Simulation summary

compound	space group	system	theory	remark	result
indium zinc oxide (amorphous, 1 In per 1 Zn)	-	O atom (bonded to 4 Zn; 3.07 Å from the defect) at an O vacancy holding one H (charge +1; as H on metal; the missing O was bonded to 3 In and 1 Zn; nearest metals Zn at 2.0 Å, In at 2.2 Å, In at 2.2 Å, In at 2.7 Å and Zn at 3.3 Å)	DFT (r2SCAN)	such values missed their lab check; a learned potential made the glass	C_Q (e²qQ/h) of ¹⁷O 2.76 MHz; EFG asymmetry parameter η 0.16
amorphous InGaZnO4 (cooled at 270 K/ps)	-	O atom (bonded to 1 In, 1 Ga and 2 Zn; 2.92 Å from the defect) at an O vacancy (charge 0; the missing O was bonded to 2 Ga and 1 Zn; nearest metals Zn at 1.6 Å, Ga at 1.8 Å, Ga at 1.8 Å, Zn at 3.2 Å and In at 3.4 Å)	DFT (r2SCAN)	such values missed their lab check; a learned potential made the glass	C_Q (e²qQ/h) of ¹⁷O -2.51 MHz; EFG asymmetry parameter η 0.61
gas-phase reaction ZrF(OMe)3 → ZrF(OMe)2 + OMe	-	-	PBE0-D3(BJ)	-	Zr-O bond distance to the departing ligand in the reactant complex 1.916 Å; Wiberg-Mayer bond order to the leaving group (total) 0.98; relaxed force constant of the breaking bond 394 N/m; net Bader charge on the leaving group in the reactant -0.65 e; ΔE_elec for dissociation into unrelaxed fragments 501 kJ mol⁻¹
a shorted capacitor of polar (Pca21) Hf0.5Zr0.5O2 (001) between Mo(110) electrodes	-	8 cation planes thick, ordered alloy, bcc Mo strained to fit the film, abrupt single-domain model, polarization counted from cubic fluorite, polarized from bottom to top, with one O vacancy between cation planes 5 and 6 from the bottom, on a site that is threefold in the bulk, one per 79 Å², neutral cell	r²SCAN+rVV10	not checked against measurements; the defect is spread over several sites	uncorrected E_form per vacancy with μ set by O₂ at 0 K 6.64 eV; Bader electron transfer from the defect to the bottom electrode atoms 0.22; number of electrons donated by the defect to the top electrode's own atoms (Bader analysis) 0.19
hydroxylated α-Al₂O₃(0001) with 15.3 bridging OH/nm²	-	reaction O-H* + (O)2AlCl* → (O)3Al* + HCl (later ligand exchange; following O-H* + AlCl3 → O-AlCl2* + HCl and then O-H* + O-AlCl2* → (O)2AlCl* + HCl; the grafted Al is bonded to two O and one OH of the surface), 1.37 nm² cell	ωB97M-V//r²SCAN+rVV10	not checked against measurements	energy change of reaction, final state = separated products 2.11 eV
gaseous Rh(EtCp)(C2H4)	-	name: (ethylcyclopentadienyl)(ethylene)rhodium	r²SCAN-D4//ωB97X-D3(BJ)	-	triplet energy relative to the singlet (without ZPE) 0.35 eV
hydroxylated m-ZrO₂(-111) with 4.5 bridging OH/nm²	-	reaction O-H* + HfCp2Cl2 → O-Hf(C5H5)2Cl* + HCl (HfCp2Cl2 = dichlorobis(cyclopentadienyl)hafnium), 1.33 nm² cell	r²SCAN+rVV10	-	length of the new Hf-O bond in the product 1.91 Å
the reaction SiH2F* → SiH2* + F* on Si-terminated NiSi2(111)	-	-	r²SCAN+rVV10//rev-vdW-DF2	not checked against measurements	energy of reaction with all species adsorbed separately -0.16 eV
amorphous In-Ga-Zn oxide (In:Ga:Zn = 2:1:2)	-	O atom (bonded to 2 In and 1 Ga; 3.63 Å from the defect) at interstitial H (charge +1; as a hydroxyl; nearest metals Zn at 2.5 Å, Zn at 2.6 Å, In at 2.8 Å, Zn at 2.9 Å and Zn at 3.0 Å)	DFT (r2SCAN)	not checked against measurements; a learned potential made the glass; without the cell's charged background, about 0.2 eV higher per unit of positive charge; with the core hole its sign may differ	initial-state O 1s core-level binding energy shift relative to the O average in the defect-free film 0.05 eV; O 1s BE shift (initial state only, same atom, defective minus pristine) 0.11 eV
hydroxylated α-cristobalite SiO₂(101) (single silanols, 4.9 OH/nm²)	-	C atom (in C3H11HfO6Ti; bonded to 3 H and O; one of 3 alike) of the adsorbed product of the step Hf-O-H* + Ti(OMe)4 → Hf-O-Ti(OMe)3* + MeOH (earlier: HfCl4 binds at O-H and loses Cl as HCl, then H2O replaces the grafted group's Cl with OH, releasing HCl (three times)), coverage 0.61 per nm²	PBEsol ΔSCF on r²SCAN+rVV10 geometries	not checked against measurements; the product may have lower forms	core-level C 1s binding-energy shift (relative to C bonded to 3 H and O in gaseous Ti(OMe)4) 0.59 eV
CH₃N(ads) on Ru(0001)	-	-	r²SCAN+rVV10//rev-vdW-DF2	the same calculation in rev-vdW-DF2 missed its lab check	ΔEf (vs. CH₄(g), NH₃(g), H₂(g)) -0.10 eV
H2O adsorbed on GaN(0001), with OH on three in four of the top Ga atoms and H2O on the rest	-	coverage 0.95 per nm², intact	r²SCAN+rVV10	the slab has an unscreened polarization field; the surface is metastable, as it has a lower form; a bond of the surface opens	min. d(H···O), H-bond with surface O-H as the donor 1.34 Å; largest change in O-H bond length on adsorption 0.037 Å
aqueous Ge-Sn scission with HF as the etching species (Ge(OH)₃-SnH₃ cluster for GeSn)	-	3 further explicit waters, etchant at 1 mol/L, associative path	ωB97M-V/SMD//B3LYP-D4	this method missed its lab check; the vibrations don't confirm a saddle	ΔG(isolated reactants → transition state 2) for cleavage of the Ge–Sn bond at 25 °C 131.0 kJ mol⁻¹
tausonite (strontium titanate)	-	cobalt at the titanium position	hybrid DFT (HSE06)	this method missed its lab check	lowest thermodynamically stable charge state -2 e
ZrSiO4	I41/amd	P on Si's site, with the pure elements as reservoirs	hybrid DFT (HSE06)	not checked against measurements	defect formation energy at mid-gap 1.33 eV; stable charge state q at midgap EF 1 e; formation energy (charge +1, Fermi level at VBM) -1.89 eV; formation energy (charge -1, Fermi level at VBM) 9.38 eV; formation energy (charge -2, Fermi level at VBM) 15.74 eV
O at an interstitial site in amorphous In-Ga oxide (In:Ga = 1:2 at. ratio)	-	at a site where it rests at charge 0 as a peroxide ion, with O bonded to Ga at 1.95 Å, In at 2.31 Å, In at 2.54 Å, and O bonded to In at 2.19 Å, In at 2.22 Å, In at 2.49 Å, Fermi level at the conduction band minimum, against ½O2	DD-PBE0	a learned potential made the glass; not checked against measurements, and a related check on crystals missed; a single hole may be bound too weakly; one site in one model	formation energy in charge state -1 -0.84 eV
gas-phase ion-pair formation e⁻ + MoCpCl(CO)3 → MoCpCl(CO)2⁻ + CO⁺ + e⁻	-	-	r²SCAN-D4//ωB97X-D3(BJ)	not checked against measurements	minimum energy thermochemically required for the reaction at 0 K 12.96 eV
HCOOH adsorbed on the clean anatase TiO₂(101) surface	-	coverage 0.86 per nm², intact	RPBE-D3//r²SCAN+rVV10	-	adsorption energy E_ads (negative = exothermic) -0.90 eV
the gas-phase dissociative electron attachment e⁻ + Zr(NHMe)(OMe)3 → Zr(NHMe)(OMe)2 + OCH3⁻	-	-	B2GP-PLYP-D3(BJ)//ωB97X-D3(BJ)	not checked against measurements	minimum energy thermochemically required for the reaction at 0 K 3.41 eV
dissociative electron attachment to gas-phase YI₂ yielding YI⁻ + I	-	-	r²SCAN-D4//ωB97X-D3(BJ)	not checked against measurements; includes a large, rough spin-orbit shift	minimum energy thermochemically required for the reaction at 0 K 2.75 eV
third transition state in the aqueous cleavage of the Si-N bond of Si(NHSiH3)2(OH)-NHSiH3 (a cluster model of silicon nitride) by OH⁻ with N(CH3)4⁺	-	3 further explicit waters, etchant at 1 mol/L, its parts already together, associative path; at this point: Si-N breaks	ωB97M-V/SMD//B3LYP-D4	-	Wiberg bond index of the Si–N bond to the leaving group 0.17; q_IAO(central Si) 1.79 e; charge of the departing N atom in the intrinsic atomic orbital basis -0.99 e
monoclinic ZrO₂ (P21/c) alloyed with Ti at 12.5% of the metal sites	-	stress-free, one quasi-random Zr28Ti4O64 cell	DFT (LDA)	not checked against measurements	E − E_Pca2_1 -46.2 meV per formula unit
a-In₂O₃	-	O atom (bonded to 3 In; 3.75 Å from the defect) at interstitial H (charge -1; as H on metal; nearest metals In at 1.8 Å, In at 2.3 Å, In at 2.5 Å, In at 2.5 Å and In at 3.2 Å)	DFT (r2SCAN)	not checked against measurements; a learned potential made the glass; usually not the lowest form at this charge; without the cell's charged background, about 0.2 eV higher per unit of positive charge; with the core hole its sign may differ	initial-state O 1s core-level binding energy shift relative to the O average in the defect-free film -0.12 eV; O 1s BE shift (initial state only, same atom, defective minus pristine) 0.10 eV
bulk GaAs (F-43m) in which 3.7% of the gallium sites are occupied by cadmium (impurity density 8.1×10²⁰ cm⁻³)	-	periodic array of neutral dopants, at the undoped r2SCAN lattice, no spin-orbit coupling	HSE06 on r²SCAN geometries	not checked against measurements	depth of the Fermi level below the VBM (pristine host, same hole density, compensating jellium) 0.264 eV
pair of neutral Sc and Ag atoms in vacuum	-	lowest electronic state found, relative to the separate atoms	scalar-relativistic LDA	not checked against measurements	E_int at R = 1.2 Å 49.76 eV; E_int at R = 1.3 Å 31.64 eV; E_int at R = 1.4 Å 19.90 eV; E_int at R = 1.5 Å 12.28 eV; E_int at R = 1.6 Å 7.279 eV; E_int at R = 1.8 Å 1.863 eV
an O vacancy in amorphous In-Ga oxide (In:Ga = 1:1)	-	Fermi level at the conduction band minimum, against ½O2	DD-PBE0	a learned potential made the glass; not checked against measurements; some of its traps are shallow in r2SCAN, and may ionise in a larger cell	standard deviation of the defect formation energy across sites (q = 0) 0.48 eV
4H-SiC(0001) with H on all other sites	-	reaction H2(g) + Cl* → H* + HCl(g) (exchange with a surface group; the two bonds swap partners) at a surface Si atom, a neighbouring Si bears H, 0.98 nm² cell	ωB97M-V//r²SCAN+rVV10	not checked against measurements	binding energy before reaction (negative if bound) -0.04 eV; energy of the separated products relative to the separated reactants 1.00 eV; reaction energy excluding product desorption (separated reactants to adsorbed products) 0.88 eV; desorption energy of the gaseous product 0.12 eV
gas-phase protolysis Pt(MeCp)(CH3)3 + CH3OH → Pt(CH3O)(CH3)3 + MeCpH	-	MeCpH: 1-methylcyclopentadiene	PBE0-D3(BJ)//ωB97X-D3(BJ)	the same calculation in ωB97M-V missed its lab check on activation energies; the saddle lies below the separated products	enthalpic barrier at 298 K from infinitely separated reactants along the singlet reaction path 74.5 kJ mol⁻¹
cleavage of the silicon–chlorine bond by aqueous F⁻ on a halogen-etched silicon surface modeled as a Si(SiH₃)₃–Cl cluster	-	no further explicit waters, etchant at 1 mol/L, direct path with no adduct	ωB97M-V/SMD//B3LYP-D4	this method missed its lab check; rough, as its top isn't a saddle; with so few waters the separated reactants lie too high, so the etchant seems too reactive	gas-phase electronic contribution to ΔG‡ at 25 °C -107.3 kJ mol⁻¹; ΔΔG‡_solv (continuum model, 25 °C) 98.7 kJ mol⁻¹; vibrational zero-point term in the activation Gibbs energy at T = 25 °C 2.4 kJ mol⁻¹; thermal enthalpy contribution to ΔG‡ at 25 °C -0.8 kJ mol⁻¹; entropy term (-TΔS) of the free energy barrier at 25 °C 26.1 kJ mol⁻¹
hydroxylated monoclinic HfO2(-111), with 2.3 terminal OH and 2.3 bridging OH per nm²	-	band of the symmetric Si-C stretch of CH3 bonded to Si (one mode per cell) at the reacting site after the step O-H* + SiMe3(NMe2) → O-SiMe3* + HNMe2, 1.3 nm² cell	rev-vdW-DF2	such values missed their lab check in r2SCAN+rVV10; the product may have lower forms	harmonic frequency 601 cm⁻¹
Sr-doped m-ZrO₂ (P21/c), 3.12 cat% Sr, with 1.56% compensating O vacancies	-	clamped to the polar phase's (111) plane at +2% biaxial strain, in its own lowest orientation, one quasi-random Zr31SrO63 cell	r²SCAN+rVV10	-	mean qB(Sr) 1.59 e; mean qB(Zr) 2.67 e; mean qB(O) -1.34 e
LaRh	Cmcm	r2SCAN structure, axes a < c < b	PBEsol + Boltzmann transport with a constant mean free path	the same calculation in r2SCAN missed its lab check	apparent carrier concentration from the magnitude of the mean Hall coefficient at 295 K 1.54 ×10²² cm⁻³; μH(295 K) per nm of mean free path 1.54 cm²/Vs